Simulation summary

Q: What does transition-state theory on optB88-vdW//r2SCAN+rVV10 (no better than guessing on published processes) give for the initial uptake of MoCl5 after the inhibitor trimethoxy(propyl)silane (100 Pa; a layer with a one-molecule gap in each cell wherever it stays) on amorphous Si3N4 surface with 4.3 NH2 and 4.3 NH groups per nm², as against an amorphous SiO2 surface with 4.1 OH groups per nm² (precursor at 10 Pa) (remark: r2SCAN+rVV10 missed its lab check on sticking probabilities; first steps on ideal surfaces, not a film's selectivity; one patch of a glass that a learned potential made; the slab has a lower form; this approach missed its lab check on selectivity; uptake on Si3N4 may be too high; uptake on SiO2 may be too low)?
A: The log10 of the ratio of the uptake rate on Si3N4 to that on SiO2 at 250 °C is 2.3, the log10 of the ratio of the uptake rate on Si3N4 to that on SiO2 at 400 °C is 2.9 and the log10 of the ratio of the uptake rate on Si3N4 to that on SiO2 at 550 °C is 0.5.